monoclinic LaCuTeSe (P2$_1$/c) by HSE06 hybrid DFT => theoretical VBM–CBM gap 1.02 eV
orthorhombic BeAl$_2$TiO$_6$ (Pnma) by HSE06 hybrid DFT => theoretical VBM–CBM gap 5.16 eV
rhombohedral perovskite CsGeCl$_3$ by HSE06 hybrid DFT => theoretical VBM–CBM gap 2.43 eV
rhombohedral ordered CdZr$_{0.125}$Ti$_{0.875}$O$_3$ (R3) by r2SCANh => theoretical VBM–CBM gap 3.99 eV
monoclinic CdBe$_2$Te$_3$ (Cc) by HSE06 hybrid DFT => theoretical VBM–CBM gap 2.74 eV
BeCd2ZnAs8 (C222) by HSE06 hybrid DFT => theoretical VBM–CBM gap 1.36 eV
Rb4Zn6Ga4SnBi8Sb4 (I-42m) by HSE06 hybrid DFT => theoretical VBM–CBM gap 0.75 eV
triclinic CuCd$_3$AlTe$_5$ (P1) by HSE06 with spin-orbit coupling => theoretical VBM–CBM gap 1.45 eV
Ba3LaZr2Ti2N8 (Pm) by r2SCAN+rVV10 => theoretical VBM–CBM gap 0.00 eV
cubic Mg$_6$GeO$_8$ (Fm$\bar{3}$m) by HSE06 hybrid DFT => theoretical VBM–CBM gap 6.18 eV
AgBe2BTe4 (I-42m) by HSE06 hybrid DFT => theoretical VBM–CBM gap 2.15 eV
tetragonal Na$_3$MgN (P4/nmm) by r2SCAN meta-GGA => theoretical VBM–CBM gap 0.00 eV
B4 MgS by r2SCAN meta-GGA => theoretical VBM–CBM gap 4.15 eV
PtGeS (P213) by HSE06 hybrid DFT => theoretical VBM–CBM gap 1.55 eV
rhombohedral ordered Hg$_{0.5}$Zn$_{0.5}$O (R$\bar{3}$m) by HSE06 hybrid DFT => theoretical VBM–CBM gap 2.38 eV
triclinic PF$_3$·2HF (P1) by HSE06 hybrid DFT => theoretical VBM–CBM gap 7.58 eV
TlAu2InTe4 (I222) by HSE06 hybrid DFT => theoretical VBM–CBM gap 0.91 eV
CsSnBi (P-4m2) by HSE06 hybrid DFT => theoretical VBM–CBM gap 0.78 eV
CsAlO2 (P2/m) by r2SCAN0 => theoretical VBM–CBM gap 6.96 eV
orthorhombic CsReO$_4$ by r2SCAN meta-GGA => theoretical VBM–CBM gap 4.94 eV
tetragonal KBa$_5$Ru$_2$H$_{13}$O (P4/m) by r2SCAN meta-GGA => theoretical VBM–CBM gap 2.56 eV
trigonal InGeS$_3$ (P$\bar{3}$1m) by an optimally tuned hybrid with spin-orbit coupling => theoretical VBM–CBM gap 2.16 eV
Rb2Mg6O7 (P42/mnm) by HSE06 hybrid DFT => theoretical VBM–CBM gap 3.64 eV
tetragonal ordered BaZr$_{0.75}$Ti$_{0.25}$O$_3$ (I4mm) by r2SCANh => theoretical VBM–CBM gap 3.97 eV